Crystal	System	Functional	Remark	Result
clean W(110)	reaction [C6H5N]H* + AlMe2(OiPr) → [C6H5N]AlMe(OiPr)* + CH4 (AlMe2(OiPr) = isopropoxodimethylaluminium) at a full inhibitor layer of aniline (bound by aniline → C6H6N* + ½ H2; 2.7 per nm²), simulation cell cross-section 1.48 nm²	rev-vdW-DF2//r²SCAN+rVV10	not checked against measurements	ΔE_TS (vs. separated reactants) 0.17 eV; activation energy from the adsorbed state 1.23 eV; reaction energy from the separated reactants to the adsorbed products -1.27 eV; ΔE_rxn (separated reactants → separated products) -1.09 eV
clean Ru(0001)	reaction [C12H28NSi]* + HfCl4 → Cl* + [C12H28NSi]HfCl3* at a full inhibitor layer of (dimethylamino)dimethyl(octyl)silane (bound by SiMe2(nOct)(NMe2) → SiC12H28N* + ½ H2; 1.9 per nm²), less one molecule per cell,, simulation cell cross-section 1.57 nm²	rev-vdW-DF2//r²SCAN+rVV10	not checked against measurements; from a constrained structure, not a true saddle; the reference layer relaxed to a lower form	ΔE_TS (vs. separated reactants) 0.45 eV; activation energy from the adsorbed state 0.86 eV
amorphous HfO2 with 6.7 OH/nm²	reaction O-H* + HfCp(OMe)3 → O-Hf(C5H5)(OMe)2* + MeOH (HfCp(OMe)3 = (cyclopentadienyl)trimethoxohafnium) at a full inhibitor layer of aniline (bound by aniline + OH* → C6H6N* + H2O; 4.2 per nm²), simulation cell cross-section 1.19 nm²	r²SCAN+rVV10	not checked against measurements; a surface atom is drawn up, over an unknown barrier; an unconfirmed saddle; one patch of a glass that a learned potential made	ΔE_TS (vs. separated reactants) 1.56 eV; activation energy from the adsorbed state 2.29 eV; inhibitor-induced shift in transition-state energy (inhibited minus uninhibited surface, each at its best site) 3.56 eV
methylated amorphous SiO2 (a model of SiOCH), with 2.8 Si-CH3 and 1.4 OH per nm²	reaction O-H* + Ru(acac)2(CO)2 → O-Ru(acac)(CO)2* + Hacac (Ru(acac)2(CO)2 = bis(acetylacetonato)dicarbonylruthenium) at a full inhibitor layer of (dimethylamino)trimethylsilane (bound by SiMe3(NMe2) + H* → SiC3H9* + C2H7N; 0.7 per nm²), 1.45 nm² cell	HSE06-D3(BJ)//r²SCAN+rVV10	not checked against measurements; from a constrained structure, not a true saddle; one patch of a glass that a learned potential made; the slab may have a lower form; the top may be a constrained point on the way into the layer	ΔE_TS (vs. separated reactants) 0.68 eV; inhibitor-induced shift in transition-state energy (inhibited minus uninhibited surface, each at its best site) 0.62 eV
bare TiN(100) surface	reaction [C6H6N]* + Ru(acac)2(CO)2 → [C6H6N]Ru(acac)2(CO)* + CO (Ru(acac)2(CO)2 = bis(acetylacetonato)dicarbonylruthenium) at a full inhibitor layer of aniline (bound by aniline → C6H6N* + ½ H2; 4.5 per nm²), less one molecule per cell,, simulation cell cross-section 1.78 nm²	r²SCAN+rVV10	not checked against measurements	ΔE_TS (vs. separated reactants) 1.92 eV; activation energy from the adsorbed state 2.77 eV; reaction energy from the separated reactants to the adsorbed products 1.25 eV; ΔE_rxn (separated reactants → separated products) 1.37 eV
clean Cu(111)	reaction AlH3(NMe3) → AlH2(NMe3)* + H* (AlH3(NMe3) = trihydrido(trimethylamine)aluminium) at a full inhibitor layer of butanethiol (bound by BuSH → C4H9S* + ½ H2; 6.1 per nm²), simulation cell cross-section 1.48 nm²	rev-vdW-DF2//r²SCAN+rVV10	not checked against measurements; a surface atom is drawn up, over an unknown barrier; from a constrained structure, not a true saddle	ΔE_TS (vs. separated reactants) 3.04 eV; activation energy from the adsorbed state 3.30 eV